Simulation summary

Formula & Symmetry & Theory & Remark & Computed bandgap [eV] \\
\hline
K2LiBi & Cmcm & HSE06 & - & 0.9 \\
TaNi3 & Pmmn & r2SCAN & - & 0.0 \\
C$_{12}$H$_{11}$N$_5$O$_6$S & P$\bar{1}$, no. 2 & HSE06 & - & 3.1 \\
PdPt2 & I4/mmm & HSE06 & - & 0.0 \\
YRuH5 & Immm & r2SCAN & - & 0.4 \\
AsN$_2$Sr$_2$ & C2/m, no. 12 & HSE06 & - & 0.8 \\
B$_2$Fe$_2$Ho & I4/mmm, no. 139 & r2SCAN & 4f levels left out & 0.0 \\
O$_{12}$Ru$_2$Sr$_6$Zn & C2/m, no. 12 & HSE06 & - & 2.5 \\